Simulation summary

When the (100) ordered Mg0.2Cd0.8S surface (No. 119) (4.1 Å thick film) is calculated with mBEEF, the ionisation energy is 6.5 eV.